## amorphous InGaZnO₄, Ga atom (bonded to 4 O; 2.59 Å from the defect) at interstitial H (charge -1; as a hydroxyl; nearest metals Zn at 2.3 Å, Ga at 2.3 Å, Ga at 2.5 Å, Ga at 2.6 Å and Zn at 2.9 Å)
HSE06 on r2SCAN geometries results
remark: such values missed their lab check; a learned potential made the glass; it may ionize in a larger cell; metals trap two of the electrons, and in HSE06 such forms are almost never as stable as charge +1
C_Q (e²qQ/h) of ⁷¹Ga: 10.8 MHz